DFT results

A (101) slab of IrCo (Pmma, orthorhombic) was studied in r²SCAN, where its γ_surf equals 2.46 J m⁻².

The (11-22) surface of Nb2Fe3Al (P63/mmc) was studied in r²SCAN, where its γ_surf equals 2.52 J m⁻².

A (001) slab of Au₄Cu₃ (I4/mmm, tetragonal) was studied in RPBE, where its γ_surf equals 0.56 J m⁻².

Within r²SCAN, a (21-31) slab of Zr₅Ge₄ (P6₃/mcm, hexagonal) is found to have a γ_surf of 1.82 J m⁻².

Within r²SCAN, a (001) slab of AlFe₃Mn₄ (P4mm, tetragonal) is found to have a γ_surf of 1.61 J m⁻².

A (110) slab of AlGaTe₃ (Cc, monoclinic) was studied in r²SCAN+rVV10 (remark: may be polar), where its γ_surf equals 0.55 J m⁻².

A (001) slab of VTaC (P2₁/m, monoclinic) was studied in r²SCAN, where its γ_surf equals 2.83 J m⁻².

Within r²SCAN, a (001) slab of TaMnO₄ (P-1, triclinic) is found to have a γ_surf of 0.85 J m⁻².

The (201) surface of Ti2Zn5Ge (Pbam) was studied in r²SCAN, where its γ_surf equals 1.63 J m⁻².

The (121) surface of MnAl4 (I4/m) was studied in r²SCAN, where its γ_surf equals 0.96 J m⁻².

Within r²SCAN+rVV10, a (101) slab of InMgCuTe₃ (C222₁, orthorhombic) is found to have a γ_surf of 0.46 J m⁻².

Within r²SCAN, a (001) slab of Ta₂BaO₆ (Pmma, orthorhombic) is found to have a γ_surf of 1.02 J m⁻².

Within r²SCAN, a (0001) slab of ZrHf (P-6m2, hexagonal) is found to have a γ_surf of 1.87 J m⁻².

Within r²SCAN, the (101) surface of ZnIn2GeP4 (I-42m) is found to have a γ_surf of 0.85 J m⁻².

Within r²SCAN, a (015) slab of Ta₂ZrB₄ (Immm, orthorhombic) is found to have a γ_surf of 3.22 J m⁻².

Within r²SCAN+rVV10, a (100) slab of YSb₃Te₆ (P2₁/m, monoclinic) is found to have a γ_surf of 0.28 J m⁻².

Within r²SCAN, the (001) surface of In2AsP (P-4m2) is found to have a γ_surf of 0.85 J m⁻².

Within r²SCAN, the (0001) surface of C40 TaSi2 (P6422) is found to have a γ_surf of 2.51 J m⁻².

Within r²SCAN+rVV10, a (111) slab of CuGeON (Pmc2₁, orthorhombic) (remark: may be polar) is found to have a γ_surf of 1.51 J m⁻².

Within r²SCAN+rVV10, a (100) slab of cubic antiperovskite SnSr₃O is found to have a γ_surf of 0.98 J m⁻².

Within r²SCAN, the (100) surface of HfTiSi4O12 (C2) is found to have a γ_surf of 0.79 J m⁻².

Within r²SCAN, a (11-21) slab of AgMgLa (P-62m, hexagonal) is found to have a γ_surf of 0.86 J m⁻².

Within r²SCAN+rVV10, a (0001) slab of Ga₂Sr₃O₆ (R-3, rhombohedral) is found to have a γ_surf of 1.08 J m⁻².

Within r²SCAN+rVV10, a (10-11) slab of Pb₂GeTeSe₂ (P3m1, trigonal) is found to have a γ_surf of 0.40 J m⁻².